Calculated properties

LiFeO3 [Pnna], (100) surface, 7.1 Å film | r²SCAN+rVV10 (remark: not the ground state) | electron affinity (EA) 6.7 eV
SnGeS3 [P21/c], sheet, 1 layer | MS-B86bl | electron affinity (EA) 3.4 eV
ScSbSeTe₂ [C2/m], 2D slab, 1-layer | r²SCAN+D3(BJ) | electron affinity (EA) 4.2 eV
strontium bismuth oxide SrBiO₃ [R-3], (11-20) surface plane, d_slab = 9.1 Å | HSE06 hybrid DFT | electron affinity (EA) 3.8 eV
InAsF6 [R-3], (11-20) surface, 15.2 Å film | r2SCAN meta-GGA | electron affinity (EA) 3.8 eV
Fr₂PoCl₄Br₂ (100) [I4/mmm], d_slab = 7.7 Å | MS1 | electron affinity (EA) 3.4 eV
Ba₂SiO₂S₂ (010) [P2₁/m], d_slab = 9.1 Å | r2SCAN meta-GGA | electron affinity (EA) 2.1 eV
potassium copper niobium selenide K₂CuNbSe₄ [Fddd], (010) surface plane, d_slab = 6.7 Å | r2SCAN meta-GGA | electron affinity (EA) 2.8 eV
WMo2Se4Te2 [Cm], sheet, 2 layers | TASK (remark: doubtful) | electron affinity (EA) 4.5 eV
Ga₅NP₃As (11-20) [R3m], d_slab = 3.8 Å | r²SCAN+D3(BJ) | electron affinity (EA) 3.5 eV
La-Ag-Pb compound LaAgPb [P6₃mc], (11-20) surface plane, d_slab = 7.3 Å | r²SCAN+SOC | electron affinity (EA) 3.7 eV
Zr3S5Te [P31m], sheet, 3 layers | HSE06+D3 | electron affinity (EA) 5.0 eV